* [Sc(HO2)2(H2O)4]⁺(aq), distorted dodecahedral, singlet, ligand bound by 2 O and 2 OH, protonated at coordinated O ×2; ligand, in any protonation state: peroxide: ωB97M-V/SMD//B3LYP-D4 with no outer waters lowest Wiberg bond order from Sc to the ligand's O 0.55, highest Wiberg bond order from Sc to the ligand's O 0.56, lowest Wiberg bond order from Sc to the ligand's OH 0.26, highest Wiberg bond order from Sc to the ligand's OH 0.27, min. Sc–O(aqua) Wiberg bond order (WBO) 0.28, Sc–H₂O Wiberg bond order (highest value) 0.29